- cubic Cs2NaAlF6, ε_biax = -2% in the (001) plane: PET-OMat-S (machine-learned potential) (remark: without LO-TO splitting) highest Γ-point phonon frequency 504 1/cm